Computed values

At the DFT-r2SCAN level, ScFePd6 in P4/mmm shows a ΔH_f of -0.50 eV per atom. According to DFT-r2SCAN, La2Sc4Sn3O2 in I4/mmm, #139 has a ΔH_f of -1.71 eV per atom. According to r2SCAN+U, Mo9O26 in P2/c has a ΔH_f of -1.92 eV per atom. Experiment gives Mo9O26 (phase not stated) a formation enthalpy of -6531 kJ/mol. At the r2SCAN+rVV10 level, BaSr8As6 in R-3, #148 shows a ΔH_f of -1.33 eV per atom. According to DFT-r2SCAN, Zr2TaAl in P4/mmm has a ΔH_f of -0.18 eV per atom. According to DFT-r2SCAN, VW4Mo in C2/m has a ΔH_f of -0.07 eV per atom. At the DFT-r2SCAN level, hexagonal Eu(OH)3 shows a ΔH_f of -1.83 eV per atom. Experiment gives Eu(OH)3 (P63/m) a formation enthalpy of -1332 kJ/mol (298 K). At the DFT-r2SCAN level, LaRhZn4 in F-43m, #216 shows a ΔH_f of -0.39 eV per atom. According to DFT-r2SCAN, LaAg(CO3)2 in C2/c, #15 has a ΔH_f of -1.94 eV per atom. At the DFT-r2SCAN level, KPbF3 in P213, #198 shows a ΔH_f of -2.67 eV per atom. According to DFT-r2SCAN, CaY2HfO6 in R3 has a ΔH_f of -3.71 eV per atom. At the DFT-r2SCAN level, Bi2MgTiO6 in P21/c shows a ΔH_f of -2.23 eV per atom. According to r2SCAN+rVV10, CsLiPbSe2 in C2/m, #12 has a ΔH_f of -1.09 eV per atom. According to DFT-r2SCAN, Sr5Ga6 in Cmmm, #65 has a ΔH_f of -0.51 eV per atom. At the DFT-r2SCAN level, Sc2Ni4Zn5 in Fmmm shows a ΔH_f of -0.29 eV per atom. At the DFT-r2SCAN level, ScZrAu4 in P4/mmm, #123 shows a ΔH_f of -0.77 eV per atom.